First-principles data

Compound	Symmetry	Case	Theory	Remark	Result
Zr$_{4}$Ti$_{2}$Ni$_{9}$	No. 8	-	BEEF-vdW	-	density of electronic states g(E) within roughly 0.4 eV on either side of the Fermi level 0.855 states/eV per atom
Mg5Sc6Al	Cmmm	Sn substituting for Mg (next to 6 Mg and 8 Sc), 1 in 15	r2SCAN	-	unit-cell parameter a 5.017 angstrom; lattice parameter b 15.07 angstrom; c-axis lattice parameter 7.080 angstrom; mean distance between the dopant and its 14 nearest neighbours 3.313 angstrom; lattice volume change on a per-atom basis -0.711 %
Mg2Cd3STe4	Imm2	(100) surface, 4.5 Å film	HSE06	-	surface energy 0.23 J/m²
Nb$_{5}$Mo$_{3}$(110) surface	No. 123	slab thickness = 6.8 Å	r2SCAN+D3(BJ)-ATM	-	work function 4.58 eV
Ag$_{8}$As(100) surface	No. 139	slab thickness = 17.3 Å	TASK	-	density of electronic states g(E) within roughly 0.2 eV on either side of the Fermi level 0.294 states/eV per atom
InBi	I4/m	neutral Bi vacancy, 24-atom cell	r2SCAN	-	density of electronic states g(E) within roughly 0.4 eV on either side of the Fermi level 0.490 states/eV per atom
ZrS$_{2}$Br$_{2}$	No. 12	sheet, 3-layer	r2SCAN+D3(BJ)-ATM	-	E$_{vac}$ − E$_{VBM}$ 6.35 eV
MnFeNi$_{5}$Ga	No. 38	-	rev-vdW-DF2	doubtful: it includes the strain energy of another functional's geometry	ΔH$_{f}$ -0.11 eV atom⁻¹